Computed values

With r2SCAN+rVV10, we obtain for a coherent, periodic (111) multilayer of perovskite-phase SrTiO3 and CaZrO3 (3 and 1 cation planes in turn, stress-free, space group R3, pseudocubic axes a ≤ b ≤ c) (remark: not checked against measurements; omits the quantum motion that keeps real SrTiO3 non-polar) an average polar displacement of Ti along a of 0.063 Å, an average polar displacement of Ti along b of 0.063 Å and an average Ti polar off-centering along c of 0.063 Å.
Calculations on the perovskite compound SrTiO3 ((001) epitaxial film at a biaxial misfit strain of -3%, I4cm phase, pseudocubic axes chosen so that a ≤ b) with LDA (remark: not checked against measurements; omits the quantum motion that keeps real SrTiO3 non-polar) yield an average polar displacement of Ti along a of 0.000 Å, an average polar displacement of Ti along b of 0.000 Å and an average Ti polar off-centering along c of 0.116 Å.